DFT results

orthorhombic MgV$_2$O$_5$ [Cmcm, #63] was studied in r2SCAN+U shifted to the HSE06 gap, where its refractive index at long wavelengths equals 1.90, its electronic permittivity equals 3.63, its refractive index at 589 nm equals 1.95, its birefringence at long wavelengths equals 0.203, its birefringence at 589 nm equals 0.212 and its Abbe number equals 31.
Within r2SCAN+rVV10 shifted to the HSE06 gap, C10H5Cl2NO2 [P-1] is found to have a refractive index at long wavelengths of 1.91, an electronic permittivity of 3.66, a refractive index at 589 nm of 1.99, a birefringence at long wavelengths of 0.601, a birefringence at 589 nm of 0.712 and a Abbe number of 14.
Within r2SCAN shifted to the HSE06 gap + SOC, triclinic Bi$_2$AlSe$_2$BrCl$_4$ [P$\bar{1}$, #2] is found to have a refractive index at long wavelengths of 2.58, an electronic permittivity of 6.66, a refractive index at 589 nm of 3.07, a birefringence at long wavelengths of 0.379, a birefringence at 589 nm of 0.920 and an onset of direct absorption at 1 per μm of 1.66 eV.
Within r2SCAN+rVV10 shifted to the HSE06 gap, GaI2Cl [P-1] is found to have a refractive index at long wavelengths of 1.98, an electronic permittivity of 3.94, a refractive index at 589 nm of 2.06, a birefringence at long wavelengths of 0.187, a birefringence at 589 nm of 0.230 and a Abbe number of 17.
Within r2SCAN+U shifted to the HSE06 gap, BaCe(CO3)2F [R-3m] is found to have a refractive index at long wavelengths of 1.67, an electronic permittivity of 2.80, a refractive index at 589 nm of 1.68, a birefringence at long wavelengths of 0.121, a birefringence at 589 nm of 0.126 and a Abbe number of 79. In experiments on it, the refractive index is 1.603 (huanghoite, at 589 nm, along c).
Within r2SCAN+U shifted to the HSE06 gap, tetragonal Ba$_2$YWO$_6$ [P4$_2$/m, #84] is found to have a refractive index at long wavelengths of 2.25, an electronic permittivity of 5.05, a refractive index at 589 nm of 1.94, a birefringence at long wavelengths of 0.071, a birefringence at 589 nm of 0.242 and an onset of direct absorption at 1 per μm of 1.56 eV.
Within r2SCAN+rVV10 shifted to the HSE06 gap, C10H12Br4N2Pb [C2/m] is found to have a refractive index at long wavelengths of 2.04, an electronic permittivity of 4.15, a refractive index at 589 nm of 2.25, a birefringence at long wavelengths of 0.378, a birefringence at 589 nm of 0.360 and an onset of direct absorption at 1 per μm of 1.38 eV.
Within r2SCAN shifted to the HSE06 gap, rhombohedral Mg$_9$Ge$_5$ [R$\bar{3}$, #148] is found to have a refractive index at long wavelengths of 5.03, an electronic permittivity of 25.3, a refractive index at 589 nm of 5.52, a birefringence at long wavelengths of 0.522, a birefringence at 589 nm of 0.161 and an onset of direct absorption at 1 per μm of 0.90 eV.
C6H14ClNO6 [P21] was studied in r2SCAN+rVV10 shifted to the HSE06 gap, where its refractive index at long wavelengths equals 1.56, its electronic permittivity equals 2.44, its refractive index at 589 nm equals 1.57, its birefringence at long wavelengths equals 0.052, its birefringence at 589 nm equals 0.054 and its Abbe number equals 74.
Within r2SCAN+rVV10 shifted to the HSE06 gap, rhombohedral DyHI$_2$ [R3m, #160] is found to have a refractive index at long wavelengths of 2.33, an electronic permittivity of 5.41, a refractive index at 589 nm of 2.43, a birefringence at long wavelengths of 0.025, a birefringence at 589 nm of 0.040 and a Abbe number of 17.
Cs3BaCa2H9 [P-3m1] was studied in r2SCAN shifted to the HSE06 gap, where its refractive index at long wavelengths equals 1.74, its electronic permittivity equals 3.04, its refractive index at 589 nm equals 1.80, its birefringence at long wavelengths equals 0.001, its birefringence at 589 nm equals 0.001 and its Abbe number equals 19.
Within r2SCAN+rVV10 shifted to the HSE06 gap, monoclinic Tl$_2$ZnI$_4$ [P2$_1$, #4] is found to have a refractive index at long wavelengths of 2.27, an electronic permittivity of 5.14, a refractive index at 589 nm of 2.39, a birefringence at long wavelengths of 0.057, a birefringence at 589 nm of 0.069 and a Abbe number of 13.